First-principles data

V5Pd7 (C2/m), (110) surface, 10.3 Å film by HSE06 hybrid DFT -> work function 4.50 eV
Au₄GeMg₅ (P4/mmm), (110) facet, 9.2 Å thick film by HSE06 hybrid DFT -> work function 3.97 eV
Au₃Pt, slab model of the (110) surface, around 8 Å thick, {100} surface in the parent cubic setting, substitutional Fe on the outermost Au sites by DFT-LDA -> work function 4.37 eV
LaMgY (I4mm), (100) facet, 5.6 Å thick film by HSE06 hybrid DFT -> work function 2.87 eV
Na2TcI6 (R-3), sheet, 3 layers by HSE06 hybrid DFT -> work function 6.18 eV
Mo₂V₂W (R3̄m), (0001) facet, 17.7 Å thick film by r2SCAN+SOC -> work function 3.91 eV
Ni₂Si (Pmmn), (010) facet, 7.5 Å thick film by GGA-PBEsol -> work function 5.06 eV; vs expt.: Ni2Si (Pnma): work function 4.94 eV
MoS₄V, neutral v_S defect (next to 1 Mo and 2 V) in a sheet, 36 atoms/cell by N12 -> work function 5.59 eV
InIr₄Sc₅ (P4/mmm), (110) facet, 4.4 Å thick film by vdW-DF2 -> work function 3.94 eV
RuSiY (P4/nmm), (100) facet, 6.2 Å thick film by r2SCAN+SOC -> work function 3.75 eV
Ba3O (Cmme), (110) surface, 12.0 Å film by HSE06 hybrid DFT -> work function 2.14 eV
Al₄CuPt (C2/m), (001) facet, 14.1 Å thick film by SG4 -> work function 4.43 eV
CoSe, As_Se defect in a sheet, sublattice concentration 1/18 by HSE06 hybrid DFT (remark: doubtful: the cells may differ in a second way, such as a distortion that only some of them made, so their differences needn't come from the stated change) -> work function 4.64 eV
Al₂OTi₆, slab model of the (0001) surface, approximately 9 Å thick, indexed in the ordered unit cell, with Sn on the outermost Ti sites by r2SCAN meta-GGA -> work function 4.21 eV
AuPtSn₂Sr, slab model of the (100) surface, approximately 9 Å thick, indexed in the ordered unit cell, with Pb on the outermost Sn sites by GGA-PBEsol -> work function 3.85 eV
Lu2SnCl2 (P-3m1), sheet, 2 layers by rev-vdW-DF2 -> work function 3.70 eV
In₄MgSr₅, slab model of the (110) surface, thickness ≈ 9 Å by DFT-LDA -> work function 3.37 eV
Bi₂InSe₄ (R3̄m), 2D sheet, 2 monolayers by DFT-LDA -> work function 4.98 eV
CaTe₃Y₂, slab model of the (010) surface, about 9 Å thick, with strontium in place of the outermost calcium by r2SCAN meta-GGA -> work function 2.58 eV
FeIr₂Rh (I4/mmm), (100) facet, 7.6 Å thick film by DFT-LDA -> work function 5.17 eV
AgAuCu₂ (Pmmm), (110) facet, 8.8 Å thick film by r2SCAN+SOC -> work function 4.82 eV
Co₂NiRu₂Si₁₀ (C2/m), (100) facet, 9.1 Å thick film by GGA-PBEsol -> work function 4.46 eV
GeIn₂Te₆ (C2/c), (010) facet, 13.4 Å thick film by r2SCAN meta-GGA -> work function 4.83 eV
Au2Ag (Cmcm), (100) surface, 10.2 Å film by WC -> work function 4.84 eV
cubic Rb3Bi (Fm-3m), (110) surface, 9.5 Å film by r2SCAN+SOC (remark: doubtful) -> work function 2.44 eV
Hf₃NSi (Cmcm), (110) facet, 6.4 Å thick film by HSE06 hybrid DFT -> work function 3.54 eV
MgPdY, slab model of the (001) surface, approximately 13 Å thick, indexed in the ordered unit cell, with Lu on the outermost Y sites by GGA-PBEsol -> work function 3.30 eV
Au₂BaGaMg (I4̄m2), (100) facet, 8.9 Å thick film by r2SCAN meta-GGA -> work function 3.15 eV
CuPt₂ (Cmcm), (010) facet, 11.5 Å thick film by r2SCAN+SOC -> work function 5.27 eV
CoGeSc, slab model of the (101̄0) surface, film thickness ~11 Å, plane indexed on the ordered lattice by r2SCAN meta-GGA -> work function 3.66 eV
GaSn2Bi (I-42d), (110) surface, 6.8 Å film by GGA-PBEsol (remark: doubtful) -> work function 4.27 eV
Al₅MnPd₄ (P4/mmm), (101) facet, 11.8 Å thick film by GGA-PBEsol -> work function 4.40 eV